DFT results

Task: estimate the DFT-LDA result for Sn₂Hf₂Se₃S₅ (Cm, monoclinic) (remark: doubtful: it includes the strain energy of another functional's geometry).
Answer: alloy formation enthalpy from the Cm parent compounds Sn₄Se₃S₅ and Hf₄Se₃S₅ 52.58 meV per atom